First-principles data

According to r2SCAN, CrPdTe4 [P2/m, No. 10] has a mass density of 7.04 g cm⁻³, a formation energy with respect to competing phases of 14 meV per atom, an atomisation energy per atom of 3.12 eV/atom and a density of states at the Fermi energy of 0.35 per eV per atom.